Computed values

amorphous InGaZnO4 (cooled at 3 K/ps), O atom (neighbours Ga at 1.88 Å (which has 4 O), Ga at 1.92 Å (3 O), Zn at 1.98 Å (4 O), Zn at 2.19 Å (4 O); 2.12 Å from the defect) at an O vacancy (charge 0; the missing O was bonded to 1 In, 1 Ga and 1 Zn; nearest metals Ga at 1.5 Å, Zn at 1.8 Å, In at 1.8 Å, In at 3.4 Å and Zn at 3.4 Å), 1 eV broadening, energy scale calibrated to ZnO's measured peak / r²SCAN with a full core hole (remark: such values missed their lab check; a learned potential made the glass) / oxygen K-edge photoabsorption onset (defined by σ reaching 0.25 Mb): 532.28 eV / centre of gravity of the oxygen K-edge X-ray absorption spectrum over 528–548 eV: 538.55 eV / O K-edge NEXAFS peak position (1st of 3): 535.2 eV / O K-edge XAS peak position (peak 2 of 3): 537.6 eV / O K-edge absorption peak energy (3rd of 3 peaks): 540.2 eV
SiCl3(ads) → SiCl2(ads) + Cl(ads) on the Rh(111) surface / rev-vdW-DF2 / d(Cl–Si) at the transition state for the bond being cleaved: 2.39 Å / abs(ν_imag) at the TS, rigid slab: 60 cm-1 / net Bader charge of the adsorbate at the transition state: 0.12 e / ZPE correction to the forward barrier: -0.01 eV
amorphous In-Ga-Zn-O (In:Ga:Zn = 1:3:2), O atom (neighbours Ga at 1.82 Å (which has 4 O), Zn at 1.94 Å (4 O), Zn at 1.98 Å (4 O); 2.89 Å from the defect) at an O vacancy (charge +2; the missing O was bonded to 3 Ga; nearest metals Ga at 2.3 Å, Ga at 2.6 Å, Ga at 2.8 Å, Ga at 2.8 Å and Zn at 2.9 Å) / r²SCAN with a full core hole (remark: such values missed their lab check; a learned potential made the glass) / O K-edge absorption onset shift relative to the same atom without the defect: -0.03 eV / defect-induced shift of the same atom's O K-edge absorption centroid: -0.19 eV
Sc3RhC4 in C2/m, crystal structure from r2SCAN, cell edges c, a, b in order of increasing length / LAK / resistivity scaling figure of merit ρλ (constant-λ approximation, from orientation-averaged σ): 40.7 ×10⁻¹⁶ Ω m²
gas-phase dissociative ionization e⁻ + TiCpBr2 → TiCpBr⁺ + Br + 2 e⁻ / r²SCAN-D4//ωB97X-D3(BJ) (remark: not checked against measurements) / 0 K thermochemical limit for the reaction: 10.68 eV
low-k organosilicate glass (SiCOH) with a 1:1 CH3:Si ratio (Si22C22O33H66 supercell), reaction Si-CH3 + NH3 → Si-NH2 + CH4 of one molecule with one Si-CH3 bond, product of attack on Si (linked to 3 O, 1 C) with C leaving (linked to 3 H, 1 Si, at 109°/111°/113° to the bond), for one representative linkage of 1.84 Å / r²SCAN+rVV10 (remark: the glass is a bond-switching model) / Si(attacked)–N(molecule) distance: 1.70 Å
polar o-HfO2 co-doped with cation-site Y (6.25%) and anion-site F (3.12%), stress-free, one Hf30Y2O62F2 SQS, monodomain, 1 = long axis, 3 = polarization direction with fluorite as the nonpolar reference / r²SCAN+rVV10 (remark: not checked against measurements) / 33 component of the piezoelectric stress tensor e: -1.37 C/m² / 31 component of the piezoelectric stress tensor e: -1.50 C/m² / 32 component of the piezoelectric stress tensor e: -1.41 C/m² / 15 component of the piezoelectric stress tensor e: -0.24 C/m² / 24 component of the piezoelectric stress tensor e: 0.62 C/m²
HF/hydroxylated In2O3(111) (bixbyite, 0.6 HF per nm² adsorbed on a surface with 3.4 bridging OH per nm²), reaction HF(g) → HF(surface, split or whole), A = 1.78 nm² per surface cell / RPBE//r²SCAN+rVV10 (remark: not checked against measurements) / mean differential reaction energy over the range from zero to this coverage: -0.96 eV
Ga2O3 in the amorphous phase, O atom (bonded to 3 Ga; to 2 Ga without the defect; 2.27 Å from the defect) at interstitial H (charge -1; as H on metal; nearest metals Ga at 1.5 Å, Ga at 1.9 Å, Ga at 2.9 Å, Ga at 3.2 Å and Ga at 3.3 Å) / HSE06 on r²SCAN geometries (remark: such values missed their lab check; a learned potential made the glass; usually not the lowest form at this charge) / C_Q (e²qQ/h) of ¹⁷O: 5.85 MHz
4H-SiC in P63mc, Mo on C's site, 4H polytype, hexagonal (h) C site, charge +2, Mo relaxed off the site, like an interstitial beside a vacancy, no free-carrier scattering, 1e20 defects/cm³, averaged over directions / r²SCAN + T-matrix and Boltzmann transport (remark: this method missed its lab check on dopants that give free carriers) / κ_L (300 K, defect mass perturbation only): 173 W/m·K
reaction IrCl(CO)3(g) + 1/2 chd(g) → Ir(s) + 1/2 C6H6(g) + 3 CO(g) + HCl(g), chd: 1,3-cyclohexadiene / ωB97M-V with measured sublimation enthalpies (remark: this method missed its lab check) / 298 K reaction enthalpy: 0.93 eV
formation of the loosely bound complex HOCHCH2OH⁻ and a free H atom by DEA to HOCH2CH2OH in the gas phase, parent molecule: ethylene glycol / PBE0-D3(BJ)//ωB97X-D3(BJ) (remark: not checked against measurements) / 0 K thermochemical limit for the reaction: 1.31 eV
Fe (iron) in Im-3m, interstitial H (H(i)) diffusion, ferromagnetic, tunneling neglected, p(H2) = 1 bar, assuming a dilute solution and no compound formation / PBEsol + harmonic transition-state theory on rescaled RPBE geometries and vibrations (remark: the same calculation in RPBE missed its lab check on activation energies; rough, as the barrier is comparable to kT) / log₁₀ of the permeability Φ (atoms m⁻¹ s⁻¹) at 100 °C: 15.7 / log₁₀ of the permeability Φ (atoms m⁻¹ s⁻¹) at 400 °C: 17.3 / log₁₀ of the permeability Φ (atoms m⁻¹ s⁻¹) at 800 °C: 18.1
breaking of the Si-O bond in a cluster model of SiO2, SiF3-OSi(OH)3, on reaction with HF2⁻ in the aqueous phase, associative attack at 1 molar etchant, with 3 more water molecules included explicitly / LC-ωPBE-D3(BJ)/SMD//B3LYP-D4 (remark: this method missed its lab check) / Gibbs free energy of the reactant complex relative to the separated reactants at 25 °C: 6.0 kJ/mol / ΔG_TS1 referenced to the separate reactants (Si–F bond making and H transfer, T = 25 °C): 15.4 kJ/mol / free-energy difference at 25 °C (first intermediate, an adduct, minus separated reactants): -29.8 kJ/mol / ΔG‡ of TS2 (Si–F bond making with H transfer, 25 °C) measured from the separated reactants: 0.4 kJ/mol / Gibbs free energy of the second intermediate (adduct) relative to the separated reactants at 25 °C: -22.8 kJ/mol / Int3 adduct free energy vs. free reactants (25 °C): -38.2 kJ/mol
gas-phase ion-pair formation e⁻ + GaMePh → GaPh⁺ + CH3⁻ + e⁻ / B2GP-PLYP-D3(BJ)//ωB97X-D3(BJ) (remark: not checked against measurements) / 0 K thermochemical limit for the reaction: 9.02 eV
gas-phase dissociative electron attachment e⁻ + Mo(NtBu)(OH) → Mo(OH) + NtBu⁻ / ωB97M-V//ωB97X-D3(BJ) (remark: not checked against measurements) / 0 K thermochemical limit for the reaction: 4.46 eV
H atom elimination from HOF upon gas-phase electron capture to leave the OF⁻ anion / PBE0-D3(BJ)//ωB97X-D3(BJ) (remark: not checked against measurements) / 0 K thermochemical limit for the reaction: 1.99 eV
gaseous TaMe3, name: trimethyltantalum / binary-encounter-Bethe (BEB) theory on Hartree-Fock orbitals with an ωB97M-V threshold (remark: not checked against measurements; Hartree-Fock's electronic state may differ from DFT's; a ground state's spin is unsure; spin-contaminated) / maximum total ionisation cross section by electron impact: 15.4 Å² / electron energy at the peak of the ionisation cross section: 66 eV
clean W(100) surface, one impact of a neutral 8 eV He atom, incident along the normal, on a line that passes 0.77 Å from W at the top and 1.23 Å from W 1.5 Å below the top, slab at 0 K / r²SCAN molecular dynamics (remark: not checked against measurements; one trajectory, not a mean) / kinetic energy of the reflected helium atom: 7.64 eV / final-to-initial energy ratio of scattered He: 95.5 % / outgoing angle of the reflected helium atom with respect to the surface normal: 59 ° / θ_scat of reflected He (measured from the incident direction): 121 °
dissociation of adsorbed SiHCl2 into adsorbed SiHCl and an adsorbed Cl atom on Si-terminated IrSi(011) (axes b < a < c) / optB88-vdW//rev-vdW-DF2 (remark: the same calculation in rev-vdW-DF2 missed its lab check) / energy barrier for the surface reaction from the adsorbed initial state: 0.06 eV
pair of neutral Be and Ba atoms in vacuum, pair energy minus the sum of the isolated-atom energies, lowest state found / scalar-relativistic MP2 (remark: not checked against measurements) / interatomic potential energy U(r) at r = 0.4 Å: 911.7 eV / interatomic potential energy U(r) at r = 0.45 Å: 682.5 eV / interatomic potential energy U(r) at r = 0.6 Å: 309.2 eV / interatomic potential energy U(r) at r = 0.7 Å: 192.6 eV / interatomic potential energy U(r) at r = 0.8 Å: 126.4 eV / interatomic potential energy U(r) at r = 0.9 Å: 86.52 eV
gaseous GeF(NH2)3⁻, doublet, anion of: triaminofluorogermane / ωB97X-D3(BJ) (remark: the ion is at best metastable) / charge on the Ge atom from Hirshfeld population analysis (HPA): 0.22 e / charge on the F atom from Hirshfeld population analysis (HPA): -0.39 e / lowest Hirshfeld group charge among the amido ligands: -0.29 e / maximum amido ligand charge (Hirshfeld): -0.27 e / Hirshfeld spin on Ge: 0.59 / Hirshfeld spin on F: 0.11
one Ca atom on a free-standing trigonal-prismatic (1H) MoS2 monolayer lacking one S atom in the upper face and the S atom directly beneath it / HSE06+rVV10 on r²SCAN+rVV10 geometries (remark: not checked against measurements) / activation energy for penetration of the sheet from the site where it lands: 5.58 eV
clean Cu(111) surface, reaction [C4H10O3P]* + MoO2Cl2 → Cl* + [C4H10O3P]MoO2Cl* at a full inhibitor layer of butylphosphonic acid (bound by BuPO3H2 → PC4H10O3* + ½ H2; 5.4 per nm²), less one molecule per cell,, 1.48 nm² periodic slab, gas held at 10 Pa / transition-state theory on optB88-vdW//r²SCAN+rVV10 (remark: not checked against measurements; from a constrained structure, not a true saddle; the reference layer relaxed to a lower form; the top may be a constrained point on the way into the layer; with estimated vibrations) / activation energy for reaction out of the adsorbed state from the Arrhenius equation at 400 °C: 0.53 eV / log10 of the forward rate constant from the adsorbed state (s⁻¹) at 400 °C: 8.2 / log k_b (base 10, backward reaction, s⁻¹) at 400 °C: 5.9 / log10 of the one-way (forward) rate per site in s⁻¹ at 400 °C, with no reverse reaction: -1.2